Computed values

compound; space group; case; method; result
Pt6AuSn; P4/mmm; Ga substituting for Au, 1 in 4; r²SCAN; substitution energy -2.04 eV
CdPo; F-43m; (110) surface, 11.8 Å film; r²SCAN; "mean nearest-neighbour distance 2.884 angstrom; slab thickness d between the centres of the outermost atoms 9.991 angstrom; shortest interatomic distance 2.863 angstrom"